Computed values

With r2SCAN meta-GGA, we obtain for Ge6Si5C3 (space group Cm) (ε = +2% along [001], all other strain components zero) a mean distance to the nearest neighbour of 2.082 Å, a shortest distance from Si to its first shell of neighbours of 1.922 Å and a longest distance from Si to its first shell of neighbours of 2.369 Å. Calculations on AgGaSe2 (silver gallium diselenide) (space group P42/m) (in the AgAlSe2 lattice) with HSE06 hybrid DFT yield a mean distance to the nearest neighbour of 2.445 Å and a mean distance from the Ga site to its 4 nearest neighbours of 2.427 Å. Calculations on Mo3MnSe8 (space group R-3m) (in the Cr3MnSe8 lattice) with r²SCAN+rVV10 yield a mean distance to the nearest neighbour of 2.537 Å and a mean distance from the Mo site to its 6 nearest neighbours of 2.556 Å. Calculations on Ti2HfZrRh12 (space group I4/mmm) (in the Sc2HfZrRh12 lattice) with r2SCAN meta-GGA yield a mean distance to the nearest neighbour of 2.724 Å and a mean distance from the Ti site to its 12 nearest neighbours of 2.744 Å. With r2SCAN meta-GGA, we obtain for V2C (space group P-3m1) (on the lattice of Ta2C) a mean distance to the nearest neighbour of 2.075 Å and a mean distance from the V site to its 3 nearest neighbours of 2.075 Å. With r2SCAN meta-GGA, we obtain for YTe (yttrium monotelluride) (space group P63/mmc) (in the ScTe lattice) a mean distance to the nearest neighbour of 2.917 Å and a mean distance from the Y site to its 6 nearest neighbours of 2.945 Å. With r2SCAN meta-GGA, we obtain for TiPtAl2 (space group P4/mmm) (on the lattice of TiNiAl2) a mean distance to the nearest neighbour of 2.608 Å and a mean distance from the Pt site to its 8 nearest neighbours of 2.577 Å. With r2SCAN meta-GGA, we obtain for AgRuNi2C (space group P4/mmm) (in the MgRuNi2C lattice) a mean distance to the nearest neighbour of 2.078 Å and a mean distance from the Ag site to its 12 nearest neighbours of 2.732 Å. Calculations on Fe2Co3Pt (space group P-3m1) (+2.4% uniaxial strain along [0001], other dimensions held) with DFT (PBEsol) yield a mean distance to the nearest neighbour of 2.420 Å, a shortest distance from Co to its first shell of neighbours of 2.362 Å and a longest distance from Co to its first shell of neighbours of 2.728 Å. With DFT (PBEsol), we obtain for Pt5NiAg4 (space group P4/mmm) (in the Pt5NiZn4 lattice) a mean distance to the nearest neighbour of 2.623 Å and a mean distance from the Ag site to its 12 nearest neighbours of 2.727 Å. Calculations on Mn4Co8ZnIn3 (space group Pm-3m) (+1% biaxial strain in the (110) plane, other dimensions held) with DFT (PBEsol) yield a mean distance to the nearest neighbour of 2.480 Å, a shortest distance from Mn to its first shell of neighbours of 2.491 Å and a longest distance from Mn to its first shell of neighbours of 2.938 Å. With HSE06 hybrid DFT, we obtain for MgCdS2 (space group P3m1) (in the MgZnS2 lattice) a mean distance to the nearest neighbour of 2.380 Å and a mean distance from the Cd site to its 4 nearest neighbours of 2.443 Å. With r²SCAN+D3(BJ), we obtain for C8H4I2O2 (space group C2/c) (on the lattice of C8H4Br2O2) a mean distance to the nearest neighbour of 1.304 Å and a mean distance from the I site to its first shell of neighbours of 2.059 Å. Calculations on VCr5RhNi (space group P1) (in the Ta5VRhNi lattice) with DFT (PBEsol) (remark: doubtful) yield a mean distance to the nearest neighbour of 2.431 Å and a mean distance from the Cr site to its 14 nearest neighbours of 2.918 Å. With r²SCAN+D3(BJ), we obtain for HgCl2 (mercury dichloride) (space group Cmc21) (remark: doubtful) a mean distance to the nearest neighbour of 2.356 Å, a lattice constant a of 4.604 Å and a mean distance from the Cl site to its first shell of neighbours of 2.356 Å. With r2SCAN meta-GGA, we obtain for Ge6Se5Te (space group C2/m) (ε_biax = -3% in the (010) plane, all other strains zero) a mean distance to the nearest neighbour of 2.691 Å, a shortest distance from Ge to its first shell of neighbours of 2.643 Å and a longest distance from Ge to its first shell of neighbours of 2.986 Å. With r2SCAN meta-GGA, we obtain for Ba2Ag4In3Ga (space group P-4m2) (ε = +1% along [110], all other strain components zero) a mean distance to the nearest neighbour of 2.973 Å, a shortest distance from Ba to its first shell of neighbours of 3.663 Å and a longest distance from Ba to its first shell of neighbours of 3.768 Å. Calculations on Au2NiSn (space group R3m) (sheared by +3.6% between the [1-100] and [0001] axes) with r2SCAN meta-GGA yield a mean distance to the nearest neighbour of 2.571 Å, a shortest distance from Au to its first shell of neighbours of 2.589 Å and a longest distance from Au to its first shell of neighbours of 3.007 Å. Calculations on Fe2Pd7 (space group P-31m) (in the Fe2Ni7 lattice) with DFT (PBEsol) yield a mean distance to the nearest neighbour of 2.422 Å and a mean distance from the Pd site to its 12 nearest neighbours of 2.469 Å. With r2SCAN meta-GGA, we obtain for BaPbAl4Se4Te4 (space group C222) (in the BaCaAl4Se4Te4 lattice) a mean distance to the nearest neighbour of 2.601 Å and a mean distance from the Pb site to its 8 nearest neighbours of 3.388 Å. Calculations on MnSe (space group P63/mmc) (on the lattice of MnTe) with DFT (PBEsol) yield a mean distance to the nearest neighbour of 2.766 Å and a mean distance from the Se site to its 6 nearest neighbours of 2.766 Å. With r2SCAN meta-GGA, we obtain for Zr3Bi2Sb (space group Cmcm) (ε = -4.5% along [010], all other strain components zero) a mean distance to the nearest neighbour of 2.908 Å, a shortest distance from Bi to its first shell of neighbours of 2.892 Å and a longest distance from Bi to its first shell of neighbours of 3.262 Å. Calculations on AgMnF3 (space group Pm-3m) (in the AgZnF3 lattice) with r2SCAN meta-GGA yield a mean distance to the nearest neighbour of 2.161 Å and a mean distance from the Mn site to its 6 nearest neighbours of 1.995 Å. Calculations on Sn2WMoSe8 (space group P3m1) (sheared by +6.75% between the [0001] and [1-100] axes) with rev-vdW-DF2 yield a mean distance to the nearest neighbour of 2.635 Å, a shortest distance from Se to its first shell of neighbours of 2.590 Å and a longest distance from Se to its first shell of neighbours of 2.814 Å.